DFT results

Q: What does optB86b-vdW give for PbHfO3 (Pbam)?
A: The formation energy per atom is -2.71 eV atom⁻¹.